Computed values

According to r2SCAN ΔSCF on HSE06 geometries, a Si atom (bonded to 4 Si at 2.35 to 2.63 Å; 2.1 Å from the defect's centre; 1.0 Å into the Si0.5Ge0.5 from the interface) at a Si vacancy (charge -2; 2.1 Å into the Si0.5Ge0.5 from the interface) in a stack of Si<sub>0.5</sub>Ge<sub>0.5</sub> grown pseudomorphically on Si(001) (remark: atoms' shifts narrowly missed their lab check; one small model of the interface; the frozen core made Si's shifts 12% too large in test molecules) has a Si 2p binding energy minus its average over interior sites of the Si<sub>0.5</sub>Ge<sub>0.5</sub> without the defect of -0.77 eV.

According to HSE06 ΔSCF, a Si atom (bonded to 4 N at 1.71 to 1.84 Å; 3.1 Å from the defect's centre; 6.9 Å into the amorphous Si3N4 from the other interface) at an N vacancy (charge -2; spin moment 1 μB; 4.6 Å into the amorphous Si3N4 from the interface) in a stack of SiO<sub>2</sub>-on-Si<sub>3</sub>N<sub>4</sub> structure (remark: atoms' shifts narrowly missed their lab check; one small model of the interface; the mean of any spin-split line; atoms move off their sites; the frozen core made Si's shifts 12% too large in test molecules) has a change in the same atom's Si 2p binding energy on introducing the defect of -1.32 eV.

At the PBEsol ΔSCF on HSE06 geometries level, a Si atom (bonded to 2 N at 1.81 to 1.84 Å and 2 Si at 2.25 to 2.31 Å; 1.1 Å from the defect's centre; 3.7 Å into the amorphous Si3N4 from the interface at the N face (000-1) of Al0.25Ga0.75N) at an N vacancy (charge 0; spin moment 1 μB; 3.7 Å into the amorphous Si3N4 from the interface at the N face (000-1) of Al0.25Ga0.75N) in a stack of Si<sub>3</sub>N<sub>4</sub> on polar-face Al<sub>0.25</sub>Ga<sub>0.75</sub>N (remark: atoms' shifts narrowly missed their lab check; one small model of the interface; the mean of any spin-split line; the carrier is trapped on other atoms nearby; the frozen core made Si's shifts 12% too large in test molecules) shows a core-level shift (CLS) of Si 2p from its mean binding energy inside the pristine (defect-free) amorphous Si<sub>3</sub>N<sub>4</sub> of -0.96 eV.

According to PBEsol ΔSCF on HSE06 geometries, a Si atom (bonded to 3 O at 1.62 to 1.63 Å and 1 Si at 2.37 Å; 1.2 Å from the defect's centre; 5.2 Å into the amorphous SiO2 from the interface) at an O vacancy (charge 0; 5.7 Å into the amorphous SiO2 from the interface) in a stack of simulation model 2 of a non-crystalline SiO<sub>2</sub> layer over non-crystalline InGaZnO<sub>4</sub> (remark: atoms' shifts narrowly missed their lab check; one small model of the interface; the frozen core made Si's shifts 12% too large in test molecules) has a core-level shift (CLS) of Si 2p from its mean binding energy inside the pristine (defect-free) amorphous SiO<sub>2</sub> of -0.61 eV, an initial-state component of the Si 2p binding-energy shift, referenced to the average peak position inside the pristine a-SiO<sub>2</sub> of -0.22 eV and a final-state contribution to the Si 2p core-level shift relative to the mean line inside defect-free amorphous SiO<sub>2</sub> of -0.39 eV.

At the HSE06 ΔSCF level, a Si atom (bonded to 1 S at 2.11 Å, 2 Ge at 2.34 Å and 1 Si at 2.42 Å; bonded to the added S; 0.9 Å into the Si0.75Ge0.25 from the Si0.75Ge0.25/SiO2 interface at the channel's lower face) at a Si dangling bond (backed by two Ge and one Si) with added S (charge -1; 0.2 Å into the Si0.75Ge0.25 from the Si0.75Ge0.25/SiO2 interface at the channel's lower face) in a stack of HfO2/SiO2 on Si0.75Ge0.25(001) strained to Si (remark: atoms' shifts narrowly missed their lab check; one small model of the interface; the alloy is an ordered stand-in; the frozen core made Si's shifts 12% too large in test molecules) shows a Si 2p binding energy minus its average over interior sites of the Si<sub>0.75</sub>Ge<sub>0.25</sub> without the defect of 0.31 eV.

According to PBEsol ΔSCF on HSE06 geometries, a Si atom (bonded to 3 C at 1.97 to 2.01 Å; 3.0 Å from the defect's centre; 0.5 Å into the 4H-SiC from the interface at the Si face (0001) of 4H-SiC) at an O vacancy with added H (charge -1; 1.6 Å into the amorphous SiO2 from the interface at the Si face (0001) of 4H-SiC) in a stack of nitrided SiO2 on the polar faces of 4H-SiC (remark: atoms' shifts narrowly missed their lab check; one small model of the interface; a lower structure may be missing; the frozen core made Si's shifts 12% too large in test molecules) has a Si 2p core-level shift (CLS) referenced to the average binding energy inside the 4H-SiC with the defect absent of -2.02 eV, a Si 2p initial-state shift with respect to the average binding energy in the interior of the 4H-SiC without the defect of -1.91 eV and a final-state term of ΔBE(Si 2p) vs. avg. BE inside defect-free 4H-SiC of -0.11 eV.

At the PBEsol ΔSCF on HSE06 geometries level, a Si atom (bonded to 1 H at 1.50 Å, 1 O at 1.64 Å and 2 Si at 2.36 to 2.39 Å; 3.1 Å from the defect's centre; 1.0 Å into the Si from the interface) at a regular Si-Si bond with added 2 H (charge 0; 1.0 Å into the Si from the interface) in a stack of Si4O5N2 on Si(001) (remark: atoms' shifts narrowly missed their lab check; one small model of the interface; a bond of the stack has broken; the frozen core made Si's shifts 12% too large in test molecules) shows a change in the same atom's Si 2p binding energy on introducing the defect of -0.13 eV, an initial-state term of ΔE<sub>B</sub>(Si 2p) relative to the same atom in the defect-free model of -0.33 eV and a final-state component of the Si 2p CLS vs. the same atom in the defect-free cell of 0.20 eV.

According to r2SCAN ΔSCF on HSE06 geometries, a Si atom (bonded to 1 H at 1.48 Å and 3 Si at 2.32 to 2.33 Å; bonded to the added H; 2.0 Å into the Si from the interface) at a Si vacancy with added 2 H (charge 0; 3.4 Å into the Si from the interface) in a stack of SiO2 on Si(001) (model 3) (remark: atoms' shifts narrowly missed their lab check; one small model of the interface; the frozen core made Si's shifts 12% too large in test molecules) has a ΔE<sub>B</sub>(Si 2p) referenced to the mean E<sub>B</sub> inside the Si without the defect of -0.13 eV.